We ran optB86b-vdW on a bilayer of WSSe (Se-W-S from the bottom) on WSe2 midway between AbA BcB and AbA CaC stacking (stacking sequence read from the bottom up, capital letters denote anions, lattice-matched by strain) (remark: not checked against measurements) and found that its electrostatic potential step (vacuum above minus below) is -715.0 mV.
We ran optB86b-vdW on a van der Waals bilayer of MoSSe in AbA BcB registry with the S sides of its two S-Mo-Se layers facing each other (site letters run upward through the stack, cations lowercase and anions uppercase) (remark: not checked against measurements) and found that its electrostatic potential step (vacuum above minus below) is -71.8 mV, its interlayer shear mode of rigid layers is 20.0 cm-1, its interlayer breathing mode of rigid layers is 33.0 cm-1, its splitting of the top two valence bands at K is 74 meV and its mean electrostatic potential at the upper layer's atoms minus the lower's is -70.2 mV.
When an antiparallel bilayer of CdI2-type PbCl2 on InSe in AbbA CbA stacking (stacking sequence read from the bottom up, capital letters denote anions, lattice-matched by strain) is calculated with rev-vdW-DF2 (remark: not checked against measurements), the electrostatic potential step (vacuum above minus below) is 77.8 mV, the interlayer shear mode of rigid layers is 14.2 cm-1 and the interlayer breathing mode of rigid layers is 23.3 cm-1.
We ran HSE06-D3(BJ) on r²SCAN+rVV10 geometries on a 4-layer stack of InSe in AbbA CaaC BccB CbbC stacking (site letters run upward through the stack, cations lowercase and anions uppercase) (remark: not checked against measurements) and found that its electrostatic potential step (vacuum above minus below) is -1.5 mV and its out-of-plane 2D polarization (positive upward) is -0.013 pC/m.
When a 5-layer stack of WSe2 in AbA BcB AbA BcB CbC stacking (site letters run upward through the stack, cations lowercase and anions uppercase) is calculated with HSE06-D3(BJ) on r²SCAN+rVV10 geometries (remark: not checked against measurements), the electrostatic potential step (vacuum above minus below) is -45.4 mV and the out-of-plane 2D polarization (positive upward) is -0.402 pC/m.
When a bilayer of H-MoSTe (S-Mo-Te from the bottom) on WSe2 midway between AbA BcB and AbA CaC stacking (stacking sequence read from the bottom up, capital letters denote anions, lattice-matched by strain) is calculated with rev-vdW-DF2 (remark: not checked against measurements), the electrostatic potential step (vacuum above minus below) is 1332.5 mV.
When an anti-aligned PtS$_2$ bilayer in the AbC AcB registry (ε$_{xx}$ = ε$_{yy}$ = -2%, atomic planes listed from the bottom, A/B/C for anions and a/b/c for cations) is calculated with rev-vdW-DF2 (remark: not checked against measurements), the electrostatic potential step (vacuum above minus below) is 100.2 mV, the interlayer shear mode of rigid layers is 19.5 cm-1, the interlayer breathing mode of rigid layers is 29.0 cm-1 and the mean electrostatic potential at the upper layer's atoms minus the lower's is 92.5 mV.
We ran rev-vdW-DF2 on an anti-aligned HfSe$_2$ bilayer in the AbC AcB registry (compressive normal stress of 1 GPa across the layers, letters run bottom to top, capital letters denote anions) (remark: not checked against measurements) and found that its electrostatic potential step (vacuum above minus below) is 91.7 mV, its interlayer shear mode of rigid layers is 14.2 cm-1, its interlayer breathing mode of rigid layers is 33.2 cm-1 and its mean electrostatic potential at the upper layer's atoms minus the lower's is 76.5 mV.